| formula | space group | functional | remark | result |
|---|---|---|---|---|
| barium calcium mercury antimonide (BaCaHgSb2) | #36 | LDA | doubtful: it includes the strain energy of another functional's geometry | formation energy -0.88 eV/atom |
| lithium silver lead chloride (LiAgPb2Cl6) | #146 | TASK | doubtful | hole mass (harmonic mean over directions) 6.405 m_e |